Computed values

Li2SiWO6 (R-3), R-3 atomic arrangement with 100% mixed pairs
functional: DFT (PBEsol)
static permittivity: 20.7

MgLa2SiS6 (R-3)
functional: SevenNet-0 (machine-learned potential)
energy of formation: -1.43 eV/atom

Cu2Te (P2_1/c)
functional: rVV10
remark: doubtful: the gap is so narrow that the bands may be crossed or inverted
calculated smallest direct gap: 0.341 eV

KIrTe2 (P-3m1)
functional: hybrid DFT (HSE06)
density: 7.193 g/cm³
mean distance to the nearest neighbour: 2.892 Å
lattice constant a: 4.092 Å
lattice constant c: 7.746 Å
mean distance from the Te site to its 3 nearest neighbours: 2.685 Å

BaCuPTe4 (I-4)
functional: hybrid DFT (HSE06)
energy of formation: -0.53 eV/atom

Ca5Cd (C2/m)
functional: DFT (PBEsol)
energy of formation: -0.10 eV/atom

Pt3Ni3PdSi2 (I-4m2), under an applied pressure of 6 GPa
functional: DFT (r2SCAN)
lattice constant a: 3.728 Å
lattice constant c: 18.58 Å
density: 11.88 g/cm³
mean distance to the nearest neighbour: 2.353 Å
mean distance from the Pd site to its 8 nearest neighbours: 2.603 Å

Ag2ZnSiO4 (I-4)
functional: DFT-LDA
calculated band gap: 0.34 eV

LiBSe2 (I-42d)
functional: DFT (PBEsol)
transverse speed of sound in a polycrystal: 2.565 km/s
elastic Debye temperature: 328.3 K

Hf2S3Se (C2/m)
functional: rev-vdW-DF2
density: 6.301 g/cm³
mean distance to the nearest neighbour: 2.552 Å
lattice constant a: 15.89 Å
lattice constant b: 3.648 Å
lattice constant c: 12.42 Å
β of the conventional cell: 128.8 °

ZrAs2O6F2 (P-3m1), uniaxial strain ε = -1.2% along [0001]
functional: r²SCAN+D3(BJ)
remark: doubtful: it relaxed to a cell whose proportions differ from the given one's by over 8%
volume: 14.4 Å³/atom

TiSSe (I2_12_12_1), uniaxial strain ε = +2% along [010]
functional: DFT (PBEsol)
lowest optical phonon at the zone centre (negative if imaginary): 51.63 cm⁻¹
mean electronic relative permittivity: 8.568
long-wavelength refractive index (mean over directions): 2.927